Computed values

crystal & system & method & effective coordination number of Mg & mean bond length around Mg [Å] & effective coordination number of Zr & mean bond length around Zr [Å] & effective coordination number of O & mean bond length around O [Å] \\
\hline
polar orthorhombic (Pca21) ZrO2 with Mg on 3.12% of the cation sites and compensating vacancies on 1.56% of the O sites & (111) film at 0% biaxial strain, one quasi-random Zr31MgO63 cell & r2SCAN+rVV10 & 5.5 & 2.107 & 6.7 & 2.143 & 3.4 & 2.142 \\